DFT results

| crystal | symmetry | functional | result |
|---|---|---|---|
| Ca$_3$Tm$_2$UN$_6$ | C2/m | r2SCAN | atomic volume 14.4 Å³/atom |
| SrNbO$_2$N | P4mm | r2SCAN | electron effective mass for density of states calculations 1.2 m_0; CB effective density of states at 300 K 3.2e+19 per cm³; energy separation between the two lowest conduction bands 2.47 eV; m$_h$ 0.67 m_0; valence band DOS mass 6.0 m_0; effective density of states at the valence band edge at 300 K 3.7e+20 per cm³ |
| C7H6ClNO5 | P-1 | r2SCAN+rVV10 | electron effective mass m* 6.90 m_0 |
| Li4MnSiO6 | C2 | r2SCAN+U | electron effective mass m* 16.00 m_0 |